First-principles data

* MgAl2O4 (space group Fd-3m), cleavage on the (311) plane, spinel structure, a cut that shares one atomic plane's atoms between the two sides, with O outermost on both sides: r2SCAN (remark: not checked against measurements; may depend on the slab's thickness) relaxed work of separation (both faces together, in the 1×1 cell) 4.14 J/m²
* hafnium disilicide (space group Cmcm), cleavage along the (010) plane, C49 structure, axes c < a < b, with a stepped cut in a cell of 3.64 × 7.31 Å: r2SCAN (remark: not checked against measurements) relaxed work of separation (both faces together, for the lowest structure found in r2SCAN) 3.32 J/m²
* copper (space group Fm3̄m), cleavage fracture on a (111) plane decorated with Y_Cu substitutional defects, 4.52 Y per nm² or 1 per 4 primitive cells of the plane, neutral cell, cut between atomic planes 2.06 Å apart: PBEsol on rescaled r²SCAN geometries (remark: not checked against measurements) relaxed work of separation (both faces together) 1.781 J/m²
* Be (space group P63/mmc), cleavage on the (01-12) plane, cut between atomic planes 0.44 Å apart: PBEsol on rescaled r²SCAN geometries (remark: not checked against measurements) relaxed work of separation (both faces together, in the 1×1 cell) 4.88 J/m², rigid work of separation (both faces together, unrelaxed) 5.08 J/m², peak traction (in rigid separation, estimated at r2SCAN's peak opening) 39.1 GPa
* Co (space group P63/mmc), cleavage through a sheet of Ti on Co sites in the (0001) plane, 4.78 Ti per nm² or 1 per 4 primitive cells of the plane, neutral cell, cut between atomic planes 1.98 Å apart: r²SCAN on rescaled PBEsol geometries (remark: not checked against measurements) relaxed work of separation (both faces together) 4.29 J/m²
* titanium monocarbide (space group Fm3̄m), cleavage along the (111) plane, with a stepped cut in a cell of 6.12 × 6.12 Å at 60°: r2SCAN (remark: not checked against measurements; r2SCAN probably overstates the clean faces' magnetism) relaxed work of separation (both faces together, for the lowest structure found in r2SCAN) 6.25 J/m²
* BN (space group P63/mmc), cleavage on the (10-10) plane, layered hexagonal structure, cut between atomic planes 1.44 Å apart, with B and N outermost on both sides: r²SCAN+rVV10 (remark: not checked against measurements) relaxed work of separation (both faces together, in the 1×1 cell) 4.13 J/m², rigid work of separation (both faces together, unrelaxed) 12.53 J/m², peak traction (in rigid separation) 97.0 GPa, opening at the peak traction 0.45 Å, rigid work of separation per broken bond 6.38 eV
* aluminium (space group Fm3̄m), cleavage fracture on a (111) plane decorated with Ge_Al substitutional defects, 3.63 Ge per nm² or 1 per 4 primitive cells of the plane, neutral cell, cut between atomic planes 2.30 Å apart: PBEsol on rescaled r²SCAN geometries (remark: not checked against measurements) relaxed work of separation (both faces together) 1.783 J/m²
* trisilicon tetranitride (space group P6₃/m), cleavage along the (112̄0) plane, β-Si3N4-type structure, a cut that shares one atomic plane's atoms between the two sides, with N outermost on both sides: r2SCAN (remark: not checked against measurements) relaxed work of separation (both faces together, in the 1×1 cell) 4.35 J/m²
* niobium trialuminide (space group I4/mmm), cleavage along the (100) plane, D022 structure, cut between atomic planes 1.92 Å apart, with Nb and Al outermost on both sides: PBEsol on rescaled r²SCAN geometries (remark: not checked against measurements) relaxed work of separation (both faces together, in the 1×1 cell) 4.37 J/m², rigid work of separation (both faces together, unrelaxed) 4.47 J/m², peak traction (in rigid separation, estimated at r2SCAN's peak opening) 30.0 GPa
* titania (space group P4₂/mnm), cleavage along the (100) plane, rutile-type structure, cut between atomic planes 0.50 Å apart, with O outermost on both sides: HSE06 on r²SCAN geometries (remark: not checked against measurements) relaxed work of separation (both faces together, in the 1×1 cell) 1.533 J/m²
* MoP (space group P-6m2), cleavage on the (0001) plane, WC-type structure, cut between atomic planes 1.59 Å apart, with P outermost on one side and Mo on the other: RPBE on rescaled r²SCAN geometries (remark: not checked against measurements) relaxed work of separation (both faces together, in the 1×1 cell) 5.13 J/m², rigid work of separation (both faces together, unrelaxed) 5.51 J/m², peak traction (in rigid separation, estimated at r2SCAN's peak opening) 43.4 GPa
* iron monoaluminide (space group Pm3̄m), cleavage along the (100) plane, cut between atomic planes 1.42 Å apart, with Fe outermost on one side and Al on the other: r2SCAN (remark: not checked against measurements; a lower, probably false magnetic state was set aside) relaxed work of separation (both faces together, in the 1×1 cell) 5.98 J/m², rigid work of separation (both faces together, unrelaxed) 6.31 J/m², peak traction (in rigid separation) 37.7 GPa, opening at the peak traction 0.7 Å, rigid work of separation per broken bond 0.53 eV
* MgO (space group Fm-3m), cleavage on the (211) plane, with a stepped cut in a cell of 5.93 × 7.27 Å: HSE06 on r²SCAN geometries (remark: not checked against measurements) relaxed work of separation (both faces together, for the lowest structure found in r2SCAN) 4.29 J/m²
* elemental silicon (space group Fd3̄m), cleavage along the (110) plane, with a stepped cut in a cell of 7.69 × 10.88 Å: r²SCAN+rVV10 on r²SCAN geometries (remark: not checked against measurements) relaxed work of separation (both faces together, for the lowest structure found in r2SCAN) 3.66 J/m²
* GeTe (space group R3m), cleavage on the (11-20) plane, polar rhombohedral structure, cut between atomic planes 2.09 Å apart, with Ge and Te outermost on both sides: HSE06 on r²SCAN geometries (remark: not checked against measurements) relaxed work of separation (both faces together, in the 1×1 cell) 0.679 J/m²